formula	system	functional	remark	Bader charge on O in the ground state [e]	Bader charge of O with the core hole (hole charge included) [e]
O(2×1)/Mo(110) with threefold-hollow adsorption at θ_O = 0.5	surface O atom (bonded to 3 Mo, and to W of the adsorbate; 0.1 Å above the adsorbate-free surface's top heavy atom) beside reacted W(CO)6 (split into C5O5W (on Mo and O) and CO (on Mo)), coverage 0.89 × 10¹⁴ cm⁻²	r²SCAN on r²SCAN+rVV10 geometries	other products may be lower	-1.18	-0.80